## cubic germanium(100) with a tetragonal InGaSb2(001) [zincblende (100)] overlayer
r²SCAN+rVV10 with HSE06 band edges results
VBM of InGaSb2 relative to Ge: -0.137 eV
CBM of InGaSb2 relative to Ge: -0.695 eV

## cubic aluminum arsenide (110) with a P-AuBr(001) overlayer
r²SCAN+rVV10 with HSE06 band edges results
VBM of AuBr relative to AlAs: -0.0803 eV
CBM of AuBr relative to AlAs: 0.443 eV

## cubic lithium bromide (100) with a spinel magnesium scandium sulfide (100) overlayer
r²SCAN+rVV10 with HSE06 band edges results
VBM of MgSc2S4 relative to LiBr: 0.956 eV
CBM of MgSc2S4 relative to LiBr: -2.57 eV

## P-3m1 Nd2O2Se(01-11) on P4/nmm LaOF(100), fit 3
r²SCAN+rVV10 with HSE06 band edges results
remark: 4f levels left out
VBM of Nd2O2Se relative to LaOF: 2.24 eV
CBM of Nd2O2Se relative to LaOF: -1.17 eV

## Pnma SrIn2O4(100) on P-3m1 Er2O2Se(0001)
r²SCAN+rVV10 with HSE06 band edges results
remark: 4f levels left out
VBM of SrIn2O4 relative to Er2O2Se: -2.61 eV
CBM of SrIn2O4 relative to Er2O2Se: -2.10 eV

## tetragonal barium titanate (110) with an orthorhombic V2MoO8(010) overlayer
r²SCAN+rVV10 with HSE06 band edges results
VBM of V2MoO8 relative to BaTiO3: 0.159 eV
CBM of V2MoO8 relative to BaTiO3: -1.18 eV

## hexagonal Ba4Ta2O9(0001) with a B3 aluminum antimonide (110) overlayer
r²SCAN+rVV10 with HSE06 band edges results
VBM of AlSb relative to Ba4Ta2O9: 2.08 eV
CBM of AlSb relative to Ba4Ta2O9: -1.96 eV

## titanium dioxide (101) [I41/amd] with a rhombohedral RbTmS2(0001) overlayer
r²SCAN+rVV10 with HSE06 band edges results
remark: 4f levels left out
VBM of RbTmS2 relative to TiO2: 3.09 eV
CBM of RbTmS2 relative to TiO2: 2.68 eV